{"compound": "Zr6NiGa2", "space_group": "P-62m", "system": "at 2 GPa", "method": "HSE06", "V/N [Å³/atom]": 19.6}